Calculated properties

With r2SCAN meta-GGA, we obtain for Cl at a vacancy trap on the Ru sublattice of Ru-Al compound Ru2Al3 (I4/mmm) (remark: not checked against measurements) a log10 of the vacancy concentration per host atom required to trap 50% of the Cl at 100 °C of -41.5, a log10 of the vacancy concentration per host atom required to trap 50% of the Cl at 400 °C of -23.3 and a log10 of the vacancy concentration per host atom required to trap 50% of the Cl at 800 °C of -14.8.